- monoclinic Rb2Fe(SO4)2·6H2O [No. 14]: r²SCAN+U Vzz(Rb) -1.55 ×10²¹ V/m², (Vxx − Vyy)/Vzz at the Rb site 0.89, Rb quadrupolar coupling constant CQ (absolute value) 5.00 MHz, position of the highest-frequency peak in the rubidium NQR spectrum 2.81 MHz, Vzz(Fe) 17.4 ×10²¹ V/m², (Vxx − Vyy)/Vzz at the Fe site 0.25
- orthorhombic Y5BiTe4 [No. 71]: r²SCAN+rVV10 ρλ product along the least favorable axis 19.0 ×10⁻¹⁶ Ω m²
- rhombohedral Zr6CBi [No. 148]: r2SCAN elastic stiffness C11 186 GPa, elastic stiffness C12 65.4 GPa, elastic stiffness C13 72.3 GPa, elastic stiffness C33 187 GPa, elastic stiffness C44 54.3 GPa, elastic stiffness C14 7.3 GPa
- Na2ScInBr6 [R3]: r²SCAN+rVV10 electron band mass 3.90 m0